| compound | space group | method | magnetic moment per atom [μB/atom] |
|---|---|---|---|
| V3Co | Pm-3n | r²SCAN | 0.00 |